According to BEEF-vdW, GaAl2As2Sb (Imm2) (+2.4% biaxial strain in the (010) plane) has an atomic volume of 26.8 Å^3/atom.